HSE06 + one-dimensional multiphonon theory run on α-gallium(III) nitride, B–Li complex (B_{Ga}–Li_{Ga}), total magnetization (μB): 1 for q = +1, 0 for q = 0, metastable minimum for q = 0 (remark: the same atoms are lower as another defect; from an extrapolated curve; such values missed their lab check badly, and real capture can be far faster) finished: hole capture cross-section σp at 300 K via direct multiphonon emission, defect charge q = 0 before capture = 1.8e-15 cm², hole capture cross-section σp at 150 K via direct multiphonon emission, defect charge q = 0 before capture = 2.2e-15 cm², hole capture cross-section σp at 450 K via direct multiphonon emission, defect charge q = 0 before capture = 1.7e-15 cm², Cp (300 K, direct multiphonon capture, defect charge q = 0 before capture) = 1.9e-08 cm³/s, Ea of the hole-capture cross-section σp(T) around 300 K (initial charge state q = 0) = -0.01 eV
HISS + one-dimensional multiphonon theory with HSE06 coupling run on 4H-silicon carbide, S–vacancy complex (S_{C}–Va_{C}), hk configuration on C sites, total magnetic moment 0 μ_B for q = +2 and 1 μ_B for q = +1 (remark: such values missed their lab check badly, and real capture can be far faster) finished: hole capture cross-section σp at 300 K via direct multiphonon emission, defect charge q = +1 before capture = 1e-21 cm²